| compound | case | method | result |
|---|---|---|---|
| the product complex of the gas-phase ligand exchange YCl3 + SiH2I2 → YCl2I + SiH2ClI | singlet | ωB97X-D3(BJ) | Si-Cl distance (bond that the reaction forms) 2.07 Å; Si-Cl Mayer bond order (bond that the reaction forms) 1.06 |
| transition structure for formation of SiH2Cl2 and SiH3Cl via gas-phase ligand exchange of SiHCl3 with SiH4 | on the singlet potential energy surface | ωB97X-D3(BJ) | Si-Cl distance (breaking bond) 2.37 Å; Si-Cl Mayer bond order (breaking bond) 0.63; Si-H distance (breaking bond) 1.65 Å; Si-H Mayer bond order (breaking bond) 0.43; Si-H distance (forming bond) 1.58 Å; Si-H Mayer bond order (forming bond) 0.51 |
| transition state for gas-phase addition of SiH2Cl2 to OsO4 to form OsO3(SiH2ClO)Cl | on the singlet potential energy surface | ωB97X-D3(BJ) | Si-Cl distance (breaking bond) 2.29 Å; Si-Cl Mayer bond order (breaking bond) 0.73; Os-Cl distance (forming bond) 2.67 Å; Os-Cl Mayer bond order (forming bond) 0.38; Si-O distance (forming bond) 1.89 Å; Si-O Mayer bond order (forming bond) 0.60 |
| vapor-phase ligand metathesis of BHCl2 with SiH4 giving BH2Cl and SiH3Cl | - | ωB97X-D3(BJ) | Si-Cl distance (new bond in the second product) 2.05 Å; Si-Cl Mayer bond order (new bond in the second product) 1.13; Hirshfeld charge on the Si in the second product 0.34 e |
| vapor-phase ligand metathesis of CrO2Cl2 with SiH2Cl2 giving CrH(O)2Cl and SiHCl3 | - | ωB97X-D3(BJ) | Si-Cl distance (new bond in the second product) 2.03 Å; Si-Cl Mayer bond order (new bond in the second product) 1.22; Hirshfeld charge on the Si in the second product 0.35 e |
| encounter complex for gas-phase conversion of RhH2Cl and SiH4 into RhH3 and SiH3Cl by ligand exchange | spin singlet | ωB97X-D3(BJ) | Si-Cl distance (bond that the reaction forms) 4.43 Å; Si-Cl Mayer bond order (bond that the reaction forms) 0.06 |
| encounter complex for gas-phase conversion of IrCl3 and SiH2I2 into IrCl2I and SiH2ClI by ligand exchange | multiplicity = 3 | ωB97X-D3(BJ) | Si-Cl distance (bond that the reaction forms) 3.24 Å; Si-Cl Mayer bond order (bond that the reaction forms) 0.07 |